According to r²SCAN, the Ge(P) defect (8-fold site) in tetragonal CsZn₄P₃ [P4/mmm, #123] (site fraction 1/12) has an a of 4.045 Å, a lattice parameter c of 10.50 Å, a ⟨dNN⟩ (dopant site, 8-fold coordination) of 2.569 Å and a ΔV_atom/V_atom of 0.175 %. According to r²SCAN, the C(N) defect (next to 6 V) in rhombohedral ZrTi₂V₂N₅ [R3̄m, #166] (site fraction 1/20) has an a of 3.013 Å, a lattice parameter c of 36.86 Å, a ⟨dNN⟩ (dopant site, 6-fold coordination) of 2.038 Å and a ΔV_atom/V_atom of 0.369 %. At the HSE level, the Cl(Br) defect in orthorhombic BaHOBr [Pnma, #62] (site fraction 1/8) shows an a of 7.577 Å, a lattice constant b of 4.375 Å, a lattice parameter c of 10.70 Å, a ⟨dNN⟩ (dopant site, 2-fold coordination) of 3.076 Å and a ΔV_atom/V_atom of -1.205 %. At the r²SCAN level, AlB2-type YSi₂ shows an a of 4.066 Å and a lattice parameter c of 4.000 Å. Experimentally, it has a = 3.85, c = 4.14 Å (AlB2 type). According to r2SCAN+rVV10, a vanadium-for-antimony substitution (3-fold site) in stibnite Sb₂S₃ [Pnma, #62] (6.25% V substitution) has an a of 11.57 Å, a lattice constant b of 3.853 Å, a lattice parameter c of 10.79 Å, a ⟨dNN⟩ (dopant site, 3-fold coordination) of 2.472 Å and a ΔV_atom/V_atom of -2.541 %. At the r²SCAN level, rhombohedral SrLa₂SnO₆ [R3̄, #148] shows an a of 6.122 Å and a lattice parameter c of 14.45 Å. At the r²SCAN level, cubic ThRu₄P₁₂ [Im3̄, #204] shows an a of 8.074 Å. In the lab, it shows a = 8.046 Å (filled skutterudite). According to r²SCAN, the Ni(Al) defect (14-fold site) in monoclinic LuMn₄Al₈ [C2/m, #12] (site fraction 1/16) has an a of 9.963 Å, a lattice constant b of 8.630 Å, a lattice parameter c of 4.854 Å, a ⟨dNN⟩ (dopant site, 14-fold coordination) of 2.803 Å and a ΔV_atom/V_atom of -1.076 %. At the r²SCAN level, the Sc(Zr) defect in tetragonal CaZrMn₄Si₄ [P4/mmm, #123] (site fraction 1/4) shows an a of 3.825 Å, a lattice parameter c of 10.52 Å, a ⟨dNN⟩ (dopant site, 16-fold coordination) of 3.074 Å and a ΔV_atom/V_atom of 0.287 %. At the r²SCAN level, Pd3NiSi4 [Pm] shows an a of 5.513 Å, a lattice constant b of 3.389 Å and a lattice parameter c of 6.027 Å. According to r²SCAN, Hf substituting for Zr (8-fold site) in Zr5Ge3N [P63/mcm] (5% Hf) has an a of 7.989 Å, a lattice parameter c of 5.658 Å, a ⟨dNN⟩ (dopant site, 8-fold coordination) of 2.807 Å and a ΔV_atom/V_atom of -0.197 %. At the r²SCAN level, tetragonal Ba₂Y₂Ge₂O [I4/mmm, #139] shows an a of 4.701 Å, a lattice parameter c of 17.49 Å, a density of 5.274 g/cm^3, a mean distance to the closest neighbouring atom of 2.763 Å and a shortest interatomic contact of 2.351 Å. At the r²SCAN level, the Cd(Al) defect (next to 8 Al, 2 Nb, 1 Ta and 1 W) in orthorhombic TaNbWAl₉ [Fmm2, #42] (site fraction 1/27) shows an a of 5.422 Å, a lattice constant b of 8.458 Å, a lattice parameter c of 16.27 Å, a ⟨dNN⟩ (dopant site, 12-fold coordination) of 2.842 Å and a ΔV_atom/V_atom of 0.973 %. According to HSE, the Fe(Al) defect (site 2 of 2) in grossite (CaAl₄O₇) (site fraction 1/16) has an a of 12.89 Å, a lattice constant b of 8.906 Å, a lattice parameter c of 5.464 Å, a ⟨dNN⟩ (dopant site, 4-fold coordination) of 1.864 Å and a ΔV_atom/V_atom of 0.803 %. According to GGA-PBEsol, the F(O) defect in tetragonal Ba₂MnWO₆ [I4/mmm, #139] (site fraction 1/18) (remark: not the ground state) has an a of 5.785 Å, a lattice parameter c of 8.095 Å, a ⟨dNN⟩ (dopant site, 2-fold coordination) of 2.186 Å and a ΔV_atom/V_atom of 1.244 %. At the r²SCAN level, Cs3NaPb4 [Cm] shows an a of 14.90 Å, a lattice constant b of 22.32 Å and a lattice parameter c of 9.518 Å.